First-principles data

Compound & Symmetry & Method & ε$_{1}$ at 633 nm & Imaginary part of the dielectric function at 633 nm \\
\hline
orthorhombic Bi$_{3}$Te$_{4}$ & Cmmm, no. 65 & r²SCAN+rVV10 & -6.4 & 39 \\
trigonal Pt$_{6}$AgZn$_{10}$ & P-31m, no. 162 & DFT (r2SCAN) & -14 & 9.2 \\
orthorhombic HfZr$_{2}$Ni$_{4}$Si$_{4}$ & Immm, no. 71 & DFT (r2SCAN) & 4.0 & 21 \\
BaScSe2 & R-3m & r²SCAN+rVV10 & 1.6 & 1.2 \\